{"formula": "Zn₃P₂O₈", "sg": "No. 2", "xc": "r2SCAN meta-GGA", "harmonic mean of the directional hole effective masses [m_0]": 1.717}
{"formula": "HfZrAl", "sg": "P63/mmc", "xc": "TPSS", "average volume per atom [Å³/atom]": 19.9}
{"formula": "zirconium bismuth antimonide (Zr₂BiSb₃)", "sg": "No. 42", "xc": "MACE-MPA-0 (machine-learned potential)", "remark": "without LO-TO splitting", "highest-frequency Γ mode without LO–TO splitting [cm-1]": 169}
{"formula": "nickel aluminum germanide (NiAlGe)", "sg": "No. 216", "xc": "MACE-MPA-0 (machine-learned potential)", "bulk modulus B [GPa]": 118}
{"formula": "In₂SnSe₂Te₂", "sg": "No. 119", "xc": "MACE-MPA-0 (machine-learned potential)", "average volume per atom [Å³/atom]": 30.1}
{"formula": "Te₃As₄", "sg": "No. 166", "xc": "PET-MAD-S 1.6 (machine-learned potential)", "remark": "doubtful: it includes the strain energy of another functional's geometry", "formation energy from the elements [eV atom⁻¹]": 0.06}
{"formula": "Ni₃PdTi₂HfP₄", "sg": "No. 6", "xc": "r2SCAN meta-GGA", "average volume per atom [Å³/atom]": 14.2}
{"formula": "niobium tungsten molybdenum sulfide (NbWMoS₆)", "sg": "No. 156", "case": "+1.5% strain applied along the [11-20] axis", "xc": "rVV10", "average volume per atom [Å³/atom]": 19.0}